Computed values

LDA run on carbon-doped t-Hf0.5Zr0.5O2 (P42/nmc), anion-site dopant fraction 1.56%, compensating oxygen-vacancy fraction 1.56% of O sites, stress-free, one quasi-random Hf16Zr16CO62 cell (remark: not checked against measurements) finished: calculated band gap (counting any defect levels) = 2.67 eV
HSE06 on r2SCAN+rVV10 geometries run on bilayer of GaSe-type Ga2SSe (S-Ga-Ga-Se from the bottom) on SnS2 in AbC BccB stacking, sites lettered from the bottom, anions in capitals, strained to a common lattice (remark: not checked against measurements) finished: calculated band gap = 1.63 eV
r2SCAN+rVV10 run on perovskite BaTiO3:K,Nb with 4 K_Ba and 4 Nb_Ti per 8 formula units, one quasi-random cell, stress-free, space group Cc (remark: not checked against measurements) finished: calculated band gap = 2.07 eV
PBEsol run on NbOI2-type monolayer of NbOClI (Cl above, I below), relaxed from a polar start (remark: not checked against measurements) finished: calculated band gap = 0.71 eV
HSE06 on r2SCAN+rVV10 geometries run on Pca2₁ ZrO2 with La on 6.25% and Ta on 6.25% of the cation sites, (001) film at -2% biaxial strain, one quasi-random Zr28La2Ta2O64 cell, uniform polarization reversal with oxygen crossing the cation planes, through Pbcm finished: calculated band gap (at the transition state) = 5.09 eV
LDA run on bilayer of H-WSTe (Te-W-S from the bottom) on H-WSTe (S-W-Te from the bottom) in AbA BaB stacking, sites lettered from the bottom, anions in capitals (remark: not checked against measurements) finished: calculated band gap = 1.05 eV
HSE06 on r2SCAN+rVV10 geometries run on polar orthorhombic (Pca21) Hf0.75Zr0.25O2 with Ca on 3.12% of the cation sites and compensating vacancies on 1.56% of the O sites, stress-free, one quasi-random Hf23Zr8CaO63 cell, uniform polarization reversal with oxygen crossing the cation planes, through Pbcm finished: calculated band gap (at the transition state) = 4.89 eV
r²SCAN run on HfO2:Sc (Pca2₁, 6.25% cation-site substitution, 1.56% of O sites vacant for charge balance), clamped to the polar phase's (111) plane at -2% biaxial strain, in its own lowest orientation, one quasi-random Hf30Sc2O63 cell (remark: not checked against measurements) finished: calculated band gap (counting any defect levels) = 3.95 eV